First-principles data

Compound  System  Method  Remark  Surface energy [J/m²]
the (101) surface of monoclinic (P21/c) Hf0.5Zr0.5O2  with water at a chemical potential of -1.5 eV from a free molecule's energy at 0 K, lowest termination found  r2SCAN+rVV10  this method missed its lab check  1.63